monoclinic HfO2 (P21/c), Ti on Hf's site next to a vacancy of O, charge 0, spin 1, on the O site with 3 Hf at a mean 2.08 Å, about C1 symmetry, nucleus: O with 4 Hf at 2.10 to 2.30 Å, 6.01 Å from the atom with the most spin; hybrid DFT (HSE06); net p spin on the atom (in its PAW sphere) 0.005 electrons
alpha-quartz silica (P3<sub>2</sub>21, No. 154), P<sub>Si</sub>-C<sub>Si</sub> associate, charge 0, spin 1/2, about C1 symmetry, nucleus: O with 1 C at 1.35 Å and 1 Si at 1.61 Å, 1.35 Å from the atom with the most spin; hybrid DFT (HSE06) (remark: this charge is never the stable one); net p spin on the atom (in its PAW sphere) 0.055 electrons